DFT results

tetragonal Co8Cu(001) surface (I4/mmm), 5.2 Å film; r2SCAN; magnetic moment per atom 1.67 μB per atom
monoclinic Mn3NaO6(010) surface (C2/m), 4.2 Å film; HSE06; magnetic moment per atom 1.00 μB per atom
Mn3PtS8 (R-3m), sheet, 2 layers; LDA; magnetic moment per atom 0.75 μB per atom
monoclinic HfSe3TeV (Cm); HISS; magnetic moment per atom 0.26 μB per atom
GdPdTl (P-62m); r2SCAN; magnetic moment per atom 2.49 μB per atom
tetragonal Co2Fe5NiPt2(110) surface (P4mm), 5.7 Å film; r2SCAN; magnetic moment per atom 2.06 μB per atom
orthorhombic Al4FeOs (Pmc2_1); r2SCAN+rVV10; magnetic moment per atom 0.18 μB per atom
Co5BSi2 (I4/mcm), (101) surface, 9.6 Å film; PBEsol; magnetic moment per atom 0.42 μB per atom
FeIr2Pd (R-3m); r2SCAN; magnetic moment per atom 0.72 μB per atom
monoclinic Mg4NiO5(100) surface (C2/m), 4.3 Å film; vdW-DF2 (remark: doubtful); magnetic moment per atom 0.10 μB per atom
tetragonal CoHfRuSc(110) surface (P4mm), 6.7 Å film; PBEsol; magnetic moment per atom 0.00 μB per atom
orthorhombic CrGe2O8V (Imm2); optB88-vdW+U; magnetic moment per atom 0.25 μB per atom